PET-MAD, on structures that it relaxed and DFT didn't predicts that the (001) facet of Zr2AlSi [Amm2, orthorhombic] (remark: on the first side of (001), next to Al and Zr) has a CO dissociation barrier from the adsorbed state, with energies and relaxed structures from a machine-learned interatomic potential of 0.96 eV, a MLIP transition-state energy for CO dissociation on MLIP-relaxed structures of -1.11 eV and an E_ads(dissociated CO, adjacent fragments, MLIP//MLIP) of -3.48 eV.

PET-MAD, on structures that it relaxed and DFT didn't gives the (100) facet of Ti4Ni2O [Fd-3m, cubic] (remark: on the TiO side of (100), next to Ti) a CO dissociation barrier from the adsorbed state, with energies and relaxed structures from a machine-learned interatomic potential of 0.42 eV and an E_ads(dissociated CO, adjacent fragments, MLIP//MLIP) of -5.67 eV.